At the HISS level, a (0 1 0) slab of Cd2Rb2OSe2 (C2/m, No. 12) (d_slab = 4.3 Å) shows an ionization potential of 3.71 eV.